Compound & Symmetry & System & Method & Remark & Result \\
\hline
gaseous [Cu(OiPr)]2 & - & - & ωB97M-V//PBE0-D3(BJ) & - & multiplicity (2S + 1) of the ground state 1 \\
Au & Fm-3m & aluminum replacing gold at the intrinsic stacking fault on the (111) plane & PBEsol on rescaled r²SCAN geometries (VASP) & not checked against measurements & E$_{seg}$ at the site nearest the fault plane, negative for binding -0.055 eV \\
electron-attachment-induced fragmentation of vapor-phase PHCl into PH⁻ and neutral Cl & - & - & PBE0-D3(BJ)//ωB97X-D3(BJ) & not checked against measurements & 0 K thermochemical threshold energy 2.42 eV \\
sliding vdW homobilayer of GaS (0° twist, initial stacking AbbA BccB, final stacking AbbA CaaC) & - & atomic planes listed from the bottom, A/B/C for anions and a/b/c for cations & optB86b-vdW & not checked against measurements; sensitive to the choice of valence shells & E$_{DW}$ (shear wall, FK model) 0.694 eV/nm; tensile-type domain boundary energy (Frenkel-Kontorova) 1.121 eV/nm; tensile domain wall width (Frenkel-Kontorova model) 6.91 nm \\
polar orthorhombic (Pca21) Hf0.5Zr0.5O2 with Lu on 6.25% of the cation sites and compensating vacancies on 1.56% of the O sites & - & (001) film at 0% biaxial strain, one quasi-random Hf15Zr15Lu2O63 cell & DFT (PBEsol) & not checked against measurements & theoretical E$_{gap}$ (counting any defect levels) 3.40 eV \\
bare Co(0001) vs. a-HfO$_2$ (6.7 OH/nm²) & - & initial uptake of tetrakis(dimethylamido)hafnium after the inhibitor 3-hexyne (100 Pa; a full layer wherever it stays), p$_{precursor}$ = 10 Pa & transition-state theory on rev-vdW-DF2//r²SCAN+rVV10 (no better than guessing on published processes) & this method missed its lab check on sticking probabilities; first steps on ideal surfaces, not a film's selectivity; one patch of a glass that a learned potential made; this approach missed its lab check on selectivity; uptake on Co(0001) is rough & log10 of the uptake rate ratio of Co(0001) to HfO$_2$ at 150 °C -29.4; log10 of the uptake rate ratio of Co(0001) to HfO$_2$ at 250 °C -25.6; log10 of the uptake rate ratio of Co(0001) to HfO$_2$ at 350 °C -22.7 \\
Si & - & N at an interstitial site, charge 0, Cs symmetry, local vibrational mode: the 2nd highest of 4 & PBEsol at r²SCAN's lattice & - & ω$_{harm}$ (64-site cell, 1 k-point) 743 cm⁻¹ \\
Mo(110) at a terrace loading of 3.6 F/nm² & - & etch step *MoOF2 + *F → MoOF3(g) (the Mo is an adatom, and takes F from the terrace), 1.12 nm^2 surface supercell & r²SCAN+rVV10 & not checked against measurements & E$_a$ 0.47 eV \\
loss of one H atom from adsorbed HCOOH to the Rh(111) surface, leaving COOH* and H*, at a CO precoverage of 9.9 per nm² & - & cell cross-section 1.01 nm^2 & harmonic transition-state theory on rev-vdW-DF2 & this method missed its lab check on clean surfaces' barriers & log10(k$_f$/s⁻¹) at 200 °C 0.4; log10(k$_f$/s⁻¹) at 300 °C 2.4; log10(k$_f$/s⁻¹) at 400 °C 3.9; log₁₀(k_−1/s⁻¹), reverse step, per site with θ = 1 for each reacting adsorbate, T = 300 °C 5.7; log₁₀ of the reaction probability per gas-surface collision at 300 °C, without blocking by the layer -7.2 \\
bare (110) face of NiAl & - & Cl atom (bonded to P; one of 3 alike) of intact adsorbed PCl3, surface coverage 1.08 nm⁻² & PBEsol ΔSCF on r²SCAN+rVV10 geometries & its lab check passed, but had no case like this; at best metastable, as a reacted form is lower & Cl 2p3/2 core-level binding energy relative to E$_F$ (calibrated against one experimental peak) 199.09 eV \\
clean Ru(0001) surface & - & tetraisopropoxohafnium adsorbed, simulation cell cross-section 1.57 nm² & r²SCAN+rVV10 & - & E$_{ads}$ of the molecule (negative = bound) -3.50 eV \\
indium-doped tetragonal HfO$_2$ (space group P42/nmc) with In on 6.25% of its cation sites and compensating vacancies on 1.56% of its O sites & - & Hf$_{30}$In$_2$O$_{63}$ SQS supercell, one configuration, matched to the polar phase's (001) plane at 0% biaxial strain, own lowest-energy orientation & r²SCAN+rVV10 & the tetragonal cell is distorted, and is tetragonal only on average & mean atomic charge of In from Bader analysis 1.99 e; mean atomic charge of Hf from Bader analysis 2.73 e; mean atomic charge of O from Bader analysis -1.36 e \\
amorphous In-Zn-O with In:Zn = 1:3 & - & Zn atom (bonded to 3 O; to 4 O without the defect; 2.51 Å from the defect) at an O vacancy holding two H (charge +2; as one H on metal and a hydroxyl; the missing O was bonded to 1 In and 3 Zn; nearest metals Zn at 1.9 Å, Zn at 1.9 Å, In at 2.4 Å, Zn at 2.5 Å and Zn at 3.0 Å) & HSE06 on r²SCAN geometries & such values missed their lab check; a learned potential made the glass & ⁶⁷Zn NQCC (C_Q) 49.1 MHz \\
HfF$_4$(100) surface & - & reaction Hf* + 4 F* + 4 Ga(NMe2)3(g) → Hf vacancy + Hf(NMe2)4(g) + 4 GaF(NMe2)2(g) at a top Hf atom (originally bonded to 6 F), 1.52 nm^2 surface supercell & rev-vdW-DF2//r²SCAN+rVV10 & r2SCAN+rVV10 missed its lab check on which materials etch & overall ΔE per removed atom 4.48 eV \\
amorphous InGaZnO4 (cooled at 3 K/ps) & - & Ga atom (bonded to 4 O; 2.72 Å from the defect) at an O vacancy (charge +2; the missing O was bonded to 3 Ga; nearest metals Ga at 1.7 Å, Ga at 2.1 Å, Ga at 2.7 Å, Ga at 2.7 Å and In at 3.3 Å) & DFT (r2SCAN) & not checked against measurements; a learned potential made the glass; includes a lasting rearrangement of the glass; without the cell's charged background, about 0.2 eV higher per unit of positive charge; with the core hole its sign may differ & initial-state gallium 1s core-electron binding energy minus its mean value in the film without defects 0.02 eV; initial-state chemical shift of the Ga 1s XPS binding energy from the same atom's defect-free value 0.06 eV \\
a-Si$_3$N$_4$ with 4.3 NH$_2$/nm² and 4.3 NH/nm² & - & reaction NH2* + OctSH → C8H17S* + NH3 (OctSH = 1-octanethiol), simulation cell cross-section 2.33 nm² & ωB97M-V//r²SCAN+rVV10 & r2SCAN+rVV10 missed its lab check on barriers; its edge-sharing tetrahedra may be unusually reactive; one patch of a glass that a learned potential made; the slab has a lower form & reaction barrier from the adsorbed state 1.13 eV; transition-state energy relative to the separated reactants 0.05 eV \\
amorphous 5:1:6 indium-gallium-zinc oxide & - & In atom (bonded to 5 O; 3.90 Å from the defect) at an O vacancy (charge +2; the missing O was bonded to 1 In, 1 Ga and 1 Zn; nearest metals Zn at 2.4 Å, Ga at 2.7 Å, In at 2.8 Å, Zn at 3.2 Å and Zn at 3.3 Å) & DFT (r2SCAN) & not checked against measurements; a learned potential made the glass; without the cell's charged background, about 0.2 eV higher per unit of positive charge; with the core hole its sign may differ & initial-state indium 1s core-electron binding energy minus its mean value in the film without defects -0.15 eV; initial-state chemical shift of the In 1s XPS binding energy from the same atom's defect-free value -0.19 eV \\
unmodified β-Ga$_2$O$_3$(010) surface & - & ligand transfer O* + SiF4 → O-SiF3* + F*, which hands F to a top Ga atom (originally bonded to 3 O), 1.37 nm^2 surface supercell & transition-state theory on r²SCAN+rVV10 & not checked against measurements; a higher saddle may lie on the way; the saddle covers only a later part of the step; the surface is metastable, as it has a lower form & log10 of the kinetic constant in s⁻¹ for the adsorbed molecule passing over the barrier at 150 °C 11.0; log10 of the kinetic constant in s⁻¹ for the adsorbed molecule passing over the barrier at 250 °C 11.3; log10 of the kinetic constant in s⁻¹ for the adsorbed molecule passing over the barrier at 350 °C 11.6 \\
unpassivated, adsorbate-free p(2x2) Si$_{0.5}$Ge$_{0.5}$(100) with buckled surface dimers & - & reaction Si2H6 → SiH3* + SiH3*, simulation cell cross-section 1.22 nm² & rev-vdW-DF2//r²SCAN+rVV10 & not checked against measurements; one random arrangement of the alloy & energy of the adsorbed products relative to the separated reactants -1.85 eV \\
gas-phase CF$_3$⁺ formation via e⁻ + B(CF$_3$)Cl$_2$ → BCl$_2$ + CF$_3$⁺ + 2e⁻ & - & - & ωB97M-V//ωB97X-D3(BJ) & not checked against measurements & 0 K thermochemical threshold energy 13.32 eV \\
Ir(111) with adsorbed CH$_3$N(CH)CH$_3$ & - & - & r²SCAN+rVV10//rev-vdW-DF2 & the same calculation in rev-vdW-DF2 missed its lab check & formation energy w.r.t. CH$_4$(g) + NH$_3$(g) + H$_2$(g) 1.77 eV \\
a-SiO$_2$ with a surface OH coverage of 4.1 per nm² & - & reaction [C5H13O2Si]* + Ru(tmm)(CO)3 → [C5H13O2Si]Ru(tmm)(CO)2* + CO (Ru(tmm)(CO)3 = tricarbonyl(trimethylenemethane)ruthenium) at a full inhibitor layer of trimethoxy(propyl)silane (bound by Si(nPr)(OMe)3 + H* → SiC5H13O2* + CH4O; 2.8 per nm²), less one molecule per cell,, 1.45 nm² supercell, gas pressure 10 Pa & transition-state theory on rev-vdW-DF2//r²SCAN+rVV10 & not checked against measurements; an unconfirmed saddle; one patch of a glass that a learned potential made; the slab has a lower form; with estimated vibrations & log k (base 10, k in s⁻¹) for the surface reaction from the adsorbed state at 250 °C -7.8 \\
the gas-phase dissociation HfCl2(NEtMe)⁻ → HfCl(NEtMe)⁻ + Cl & - & - & ωB97M-V//ωB97X-D3(BJ) & not checked against measurements & dissociation energy at 0 K 5.48 eV \\
SiH3N(CH3)2 adsorbed on Si-terminated NbSi2(10-12) & - & - & rev-vdW-DF2 & this method missed its lab check; some starts fell apart, so it may be short-lived & ΔE$_{ads}$ (negative for stable adsorption) -1.71 eV; formation energy relative to CH$_4$(g), NH$_3$(g), SiH$_4$(g) and H$_2$(g) -0.09 eV \\